Task: estimate the HLE16 result for Na2HOBr [P21/m] (remark: doubtful).
Answer: hole mass (harmonic mean over directions) 1.522 m_e

Task: estimate the r²SCAN result for Br incorporated on the S sublattice (next to 4 Zn) in MgZn2S3 [P31m] (substitution level 1/18).
Answer: lattice constant a 6.779 Å, lattice constant c 6.345 Å, mean distance from the doped site to its 4 nearest neighbours 2.675 Å and change in volume per atom 2.385 %

Q: What does r²SCAN give for a neutral vacant Se site (next to 1 Mg, 3 Na and 2 Zr) in Na2MgZrSe4 [P2/m] (32-atom cell, chemical potentials of the pure elements)?
A: The formation energy is 3.58 eV.

Task: estimate the PBEsol result for Ba4Pd8As4Bi3Sb [Amm2] (remark: doubtful: it relaxed to a cell whose proportions differ from the given one's by over 8%).
Answer: theoretical band gap 0.00 eV

Task: estimate the PBEsol result for the (11-20) face of TiAlN2 [R-3m] (d_slab = 7.2 Å).
Answer: work function 3.78 eV

Task: estimate the PBEsol result for a neutral Ge vacancy (site 1 of 2) in MgZnGe3O8 [Cm] (26-atom cell, from the pure elements).
Answer: formation energy 10.22 eV

Task: estimate the r²SCAN result for a neutral Ti-on-W antisite (next to 8 W) in TiW3 [Fm-3m] (32-atom cell).
Answer: density of states within about 0.4 eV of the Fermi level 0.899 states/eV per atom

Task: estimate the r²SCAN result for ZnSiO3 [Pnc2].
Answer: hole mass (harmonic mean over directions) 1.762 m_e

Task: estimate the HSE12 result for Al5PAsSb3 [R3m].
Answer: theoretical band gap 1.27 eV

Q: What does HSE06 give for Ca incorporated on the Ba sublattice in Ba3Pt4Sn4 [I-42m] (substitution level 1/9) (remark: doubtful: it includes the strain energy of another functional's geometry)?
A: The substitution energy is 0.10 eV.

Q: What does r²SCAN-L give for the (001) face of NbNiGe [I4/mmm] (d_slab = 6.4 Å) (remark: doubtful: it includes the strain energy of another functional's geometry)?
A: The surface energy is 1.94 J/m2.

Task: estimate the evGW0@r²SCAN result for Cd8S6TeSe [Pm].
Answer: onset of strong absorption (10 per μm) 3.336 eV, reflectance at 589 nm 18.57 %, refractive index at 589 nm 2.509, extinction coefficient at 589 nm 0.103, refractive index at 193 nm 2.624 and extinction coefficient at 193 nm 1.685